* one additional C atom incorporated in an amorphous Ir45Ta55 matrix, multi-cell average, minimum-energy site: r2SCAN (remark: a learned potential made the glass) closest host-atom distance from C 2.12 Å, CN of C 6